GW (G₀W₀@HSE06) gives trigonal Sr2CaO3 (#164) (+0.5% biaxial strain parallel to (0001)) a computed smallest direct gap of 5.954 eV.
DD-r2SCANH+SOC gives BeZn4SeTe4 (Imm2) (-0.75% biaxial strain in the (001) plane) a computed smallest direct gap of 2.463 eV.
Experiment gives Zn0.6Mg0.4O (alloy, wurtzite, P63mc) an optical gap of 4.35 eV (film, 298 K, approximate, excitonic absorption edge, barrier layers, optical transmittance). revM06 predicts that rhombohedral Mg2Zn3O5 (#160) has a computed smallest direct gap of 4.997 eV.
PBE0 predicts that rhombohedral In5Ga2As7 (#160) has a computed smallest direct gap of 0.954 eV.
DFT-HSE06 predicts that Al5PAsSb3 (R3m) has a computed smallest direct gap of 1.010 eV.
DFT-HSE06 predicts that monoclinic Na2Ga2OSe3 (#5) (uniaxially strained by +0.5% along [010]) has a computed smallest direct gap of 3.006 eV.
DFT (LDA) gives cubic MgZn3Se4 (#215) a computed smallest direct gap of 1.326 eV.
DFT-r2SCAN gives CdBi2Te2Se2 (C2) a computed smallest direct gap of 0.936 eV.